- orthorhombic CaRhIn4 (space group Pmma), r2SCAN structure, axes b < c < a: PBEsol + Boltzmann transport with a constant mean free path (remark: the same calculation in r2SCAN missed its lab check) low-field ordinary Hall constant at 295 K for a field applied along the a direction (positive if hole-like) 7.25 ×10⁻¹⁰ m³/C, ordinary low-field Hall coefficient RH for B ∥ b at 295 K (negative for electrons) 4.77 ×10⁻¹⁰ m³/C, low-field ordinary Hall coefficient RH at 295 K for B ∥ c 9.77 ×10⁻¹⁰ m³/C, ordinary RH at 295 K (low-field limit, directional average, negative if electron-like) 7.26 ×10⁻¹⁰ m³/C
- gas-phase reaction B(OiPr)3 + NH3 → B(NH2)(OiPr)2 + iPrOH: r2SCAN-D4//PBE0-D3(BJ) (remark: not checked against measurements; the barrier from the reactants' complex may be much higher) one-step barrier height in enthalpy at 298 K with respect to the free reactants 98.4 kJ/mol
- reaction IrCp(CO)2(g) + 3/2 Al(CH3)2Cl(g) → IrAl(s) + 1/2 AlCl3(g) + CpH(g) + 3/2 C2H2(g) + 2 CO(g) + 5/2 H2(g): ωB97M(2) with measured sublimation enthalpies and rev-vdW-DF2's formation energy of the solid (remark: the same calculation in ωB97M-V missed its lab check) reaction enthalpy ΔH at T = 298 K 4.38 eV
- neutral Cs atom interacting with a neutral Hf atom in vacuum, lowest electronic state found, head-on collision, by centre-of-mass energy: scalar-relativistic MP2 (remark: not checked against measurements) r_min(E = 300 eV) 1.009 Å